Computed values

orthorhombic Be4Ir3LaPt (space group #44) (spin-unpolarized) was studied in r2SCAN meta-GGA, where its density equals 12.47 g/cm³, its cohesive energy equals 5.77 eV/atom and its states at Fermi level equals 0.399 per eV per atom.
rhombohedral Fe11Ni12O32Ti (space group #155) was studied in r²SCAN+U, where its density equals 5.42 g/cm³ and its energy above competing phases equals 11 meV/atom.
CuAlTe2 (space group Pna21) was studied in r2SCAN meta-GGA, where its density equals 5.24 g/cm³, its energy above competing phases equals 8 meV/atom and its cohesive energy equals 3.42 eV/atom. When CuAlTe2 (chalcopyrite, I-42d) is measured, the density is 5.5 g/cm³.
orthorhombic CaFeN2 (space group #33) was studied in r2SCAN meta-GGA, where its density equals 3.84 g/cm³, its cohesive energy equals 4.63 eV/atom and its states at Fermi level equals 0.38 per eV per atom.
rhombohedral As2SbSn (space group #166) was studied in r2SCAN meta-GGA, where its density equals 6.70 g/cm³, its cohesive energy equals 2.86 eV/atom and its states at Fermi level equals 0.50 per eV per atom.
Within r²SCAN+U, MnFeF4 (space group I41md) is found to have a density of 4.06 g/cm³ and an energy above competing phases of 4 meV/atom.
Within r2SCAN meta-GGA, tetragonal BaNiS2 (space group #129) is found to have a density of 4.82 g/cm³ and a cohesive energy of 4.58 eV/atom. Experimentally, BaNiS2 (P4/nmm) has a density of 4.94 g/cm³ (tetragonal, single crystal, directly measured density).
Within r²SCAN+rVV10, rhombohedral BaCsF3 (space group #161) is found to have a density of 4.50 g/cm³, an energy above competing phases of 72 meV/atom and a cohesive energy of 4.76 eV/atom.
tetragonal AsAuSe4Tl2 (space group #121) was studied in r²SCAN+rVV10, where its density equals 7.81 g/cm³ and its cohesive energy equals 2.96 eV/atom.
orthorhombic AuCsMgSe2 (space group #67) was studied in r2SCAN meta-GGA, where its density equals 5.62 g/cm³, its energy above competing phases equals -16 meV/atom and its cohesive energy equals 3.32 eV/atom.
Within r2SCAN meta-GGA, orthorhombic GaPtRuSc6 (space group #71) is found to have a density of 5.64 g/cm³, a cohesive energy of 4.98 eV/atom and a states at Fermi level of 1.01 per eV per atom.
Within r2SCAN meta-GGA, Sc2Ir5AlB2 (space group P4/mbm) is found to have a density of 13.78 g/cm³, an energy above competing phases of -77 meV/atom, a cohesive energy of 6.97 eV/atom and a states at Fermi level of 0.09 per eV per atom.
Within GGA-PBE, tetragonal GaO6SbSr2 (space group #87) is found to have a density of 6.07 g/cm³, an energy above competing phases of 29 meV/atom and a cohesive energy of 4.90 eV/atom. Experimentally, it has a density of 6.22 g/cm³ (tetragonal).
Within r²SCAN+rVV10, KLi2Bi (space group Pmmn) is found to have a density of 3.82 g/cm³, an energy above competing phases of -16 meV/atom and a cohesive energy of 2.28 eV/atom.
Within r²SCAN+rVV10, cubic Hg3C2H2 (space group #199) is found to have a density of 3.40 g/cm³, an energy above competing phases of 739 meV/atom and a cohesive energy of 2.54 eV/atom.
Within GGA-PBE, cubic BNbRu3 (space group #221) is found to have a density of 10.02 g/cm³, an energy above competing phases of 88 meV/atom, a cohesive energy of 6.97 eV/atom and a states at Fermi level of 0.30 per eV per atom.